Task: estimate the Boltzmann equation in PET-MAD, on a structure that the potential relaxed and DFT didn't result for K4AgGaS4 [I222] (temperature: 200).
Answer: direction-averaged lattice thermal conductivity at 200 K from the phonon BTE with a machine-learning interatomic potential 0.69 W m⁻¹ K⁻¹, lattice thermal conductivity (LTC) along the highest-LTC direction, MLFF-based BTE, 200 K 0.76 W m⁻¹ K⁻¹, lattice contribution to the thermal conductivity at 200 K, minimized over direction (Boltzmann equation, ML interatomic potential) 0.56 W m⁻¹ K⁻¹, ratio of κL along the most conductive direction to that along the least conductive at 200 K (Boltzmann transport, ML interatomic potential) 1.36, MLIP-BTE average κ_lat at 200 K with no isotope scattering 0.69 W m⁻¹ K⁻¹ and average phonon broadening relative to mode frequency at 200 K from the BTE with a machine-learning force field 6.2 %

Q: What does Boltzmann equation in PET-MAD, on a structure that the potential relaxed and DFT didn't give for CuHgSBr [Pna2₁, orthorhombic] (temperature: 200)?
A: The direction-averaged lattice thermal conductivity at 200 K from the phonon BTE with a machine-learning interatomic potential is 0.54 W m⁻¹ K⁻¹, the lattice thermal conductivity (LTC) along the highest-LTC direction, MLFF-based BTE, 200 K is 0.65 W m⁻¹ K⁻¹, the lattice contribution to the thermal conductivity at 200 K, minimized over direction (Boltzmann equation, ML interatomic potential) is 0.43 W m⁻¹ K⁻¹, the ratio of κL along the most conductive direction to that along the least conductive at 200 K (Boltzmann transport, ML interatomic potential) is 1.49, the MLIP-BTE average κ_lat at 200 K with no isotope scattering is 0.54 W m⁻¹ K⁻¹ and the average phonon broadening relative to mode frequency at 200 K from the BTE with a machine-learning force field is 4.8 %.